{"formula": "fifth transition state in the aqueous cleavage of the Si-C bond of SiF3-CH2SiH3 (a cluster model of SiC or SiCO) by NH2O⁻", "case": "3 further explicit waters, etchant at 1 mol/L, associative path; at this point: Si-C breaks and H transfer", "xc": "ωB97M-V/SMD//B3LYP-D4", "Si-C WBO (bond to leaving group)": 0.25, "intrinsic atomic orbital partial charge on the central silicon atom [e]": 1.92, "net atomic charge of the leaving C from IAO population analysis [e]": -1.11}
{"formula": "first transition state in the aqueous cleavage of the Si-C bond of Si(OH)2F-CH2SiH3 (a cluster model of SiC or SiCO) by water (helped by ethylenediamine)", "case": "3 further explicit waters, etchant at 1 mol/L, associative path; at this point: Si-O forms and 2 H transfers", "xc": "ωB97M-V/SMD//B3LYP-D4", "Si-C WBO (bond to leaving group)": 0.75, "intrinsic atomic orbital partial charge on the central silicon atom [e]": 1.81, "net atomic charge of the leaving C from IAO population analysis [e]": -1.12, "WBI(Si–O, forming)": 0.32}
{"formula": "first transition state in the aqueous oxidation of the Si-C bond of Si(OSiH3)(OH)2-CH3 (a cluster model of a low-k organosilicate) by H2SO5", "case": "3 further explicit waters, etchant at 1 mol/L, its parts already together, multistep oxidation; at this point: Si-O forms and H transfer", "xc": "ωB97M-V/SMD//B3LYP-D4", "Si-C WBO (bond to leaving group)": 0.80, "intrinsic atomic orbital partial charge on the central silicon atom [e]": 1.80, "net atomic charge of the leaving C from IAO population analysis [e]": -0.92, "WBI(Si–O, forming)": 0.33}
{"formula": "the first transition state in the aqueous oxidation of the Si-C bond of Si(OSiH3)2(OH)-CH3 (a cluster model of a low-k organosilicate) by peracetic acid", "case": "3 further explicit waters, etchant at 1 mol/L, multistep oxidation; at this point: Si-O forms and 3 H transfers", "xc": "ωB97M-V/SMD//B3LYP-D4", "Si-C WBO (bond to leaving group)": 0.77, "intrinsic atomic orbital partial charge on the central silicon atom [e]": 1.76, "net atomic charge of the leaving C from IAO population analysis [e]": -0.92, "WBI(Si–O, forming)": 0.39}
{"formula": "the transition state in the aqueous cleavage of the Si-C bond of Si(OH)3-CH3 (a cluster model of a low-k organosilicate) by water", "case": "no further explicit waters, etchant at 1 mol/L, direct path with no adduct; at this point: Si-O forms, Si-C breaks and H transfer", "xc": "ωB97M-V/SMD//B3LYP-D4", "Si-C WBO (bond to leaving group)": 0.39, "intrinsic atomic orbital partial charge on the central silicon atom [e]": 1.89, "net atomic charge of the leaving C from IAO population analysis [e]": -0.90, "WBI(Si–O, forming)": 0.42}